Formula; System; Functional; Remark; Zr–As distance for the 3 nearest As atoms among the neighbors of Zr and of its initial site [Å]; Spring constant for stretching between zirconium and each of the 3 closest arsenic atoms adjacent to it or to its initial position [eV/Å²]; Zr–B distance for the 3 nearest B atoms among the neighbors of Zr and of its initial site [Å]; Spring constant for stretching between zirconium and each of the 3 closest boron atoms adjacent to it or to its initial position [eV/Å²]; d(Zr–As) for the 4th closest As atom among the neighbours of Zr and of its initial site [Å]; Zr–As bond-stretching force constant (4th closest As atom among the neighbours of Zr and of its original site) [eV/Å²]
c-boron arsenide; Zr dopant on a B site (Zr_B), q = +1, Zr displaced from the lattice site after relaxation; DFT-HSE06; from a small supercell, whose images affect the defect strongly; 2.42; 16.4; 2.65; 2.0; 2.89; 2.9